DFT results

Q: What does HSE06 give for Sr2NiP2 [C2/m]?
A: The theoretical band gap is 0.00 eV.

Task: estimate the HSE06 result for CaBi2O5 [No. 15].
Answer: theoretical band gap 0.48 eV

Task: estimate the HSE06 result for CsLiBeCl4 [No. 11].
Answer: theoretical band gap 6.83 eV

Task: estimate the r2SCAN result for Y5Zn2Sn [No. 140].
Answer: theoretical band gap 0.00 eV

Task: estimate the HSE06 result for SrB2O4 [No. 14].
Answer: theoretical band gap 8.09 eV

Q: What does r2SCAN give for Ag3Sn4 [No. 12]?
A: The theoretical band gap is 0.00 eV.

Task: estimate the HSE06 result for Mg2CdSnCl8 [No. 10].
Answer: theoretical band gap 3.74 eV

Task: estimate the r²SCAN+rVV10 result for CsInPu2Cl8 [No. 10].
Answer: theoretical band gap 1.10 eV

Q: What does r²SCAN+rVV10 give for Tl5AtBr8 [No. 82]?
A: The theoretical band gap is 1.20 eV.

Task: estimate the HSE06 result for CsNa2TcO4 [No. 121].
Answer: theoretical band gap 2.68 eV

Q: What does HSE06 give for V2I3Br [No. 12]?
A: The theoretical band gap is 3.66 eV.

Q: What does HSE06 give for C7H12Cl2O [No. 2]?
A: The theoretical band gap is 5.49 eV.

Q: What does HSE06 give for KVI4 [No. 2]?
A: The theoretical band gap is 1.46 eV.

Task: estimate the r2SCAN result for LuTl3 [Pm-3m].
Answer: theoretical band gap 0.00 eV

Q: What does r²SCAN+rVV10 give for Ag2ZrCl6 [No. 148]?
A: The theoretical band gap is 2.93 eV.

Q: What does HSE06 give for GdPtP [No. 187]?
A: The theoretical band gap is 0.00 eV.

Q: What does HSE06 give for PmSI [R-3m] (remark: 4f levels left out)?
A: The theoretical band gap is 3.28 eV.

Q: What does HSE06 give for BaYAgS3 [No. 11]?
A: The theoretical band gap is 1.96 eV.

Task: estimate the HSE06 result for Ag2GaSe3 [No. 9].
Answer: theoretical band gap 0.00 eV

Q: What does r²SCAN+rVV10 give for KTl2Pa3S8 [No. 160]?
A: The theoretical band gap is 0.00 eV.

Task: estimate the HSE06 result for beta-Zn3As2O6.
Answer: theoretical band gap 5.15 eV

Q: What does HSE06 give for Ti2I3Br [No. 31]?
A: The theoretical band gap is 2.49 eV.

Q: What does HSE06 give for Ba3Cu3Sc3InO12 [No. 23]?
A: The theoretical band gap is 3.03 eV.

Q: What does r2SCAN give for RbPbCu2F8 [No. 82]?
A: The theoretical band gap is 0.00 eV.